Formula; Symmetry; Theory; Density of states within about 0.4 eV of the Fermi energy [states/eV per atom]
orthorhombic V5Co; Cmmm; PBEsol; 1.109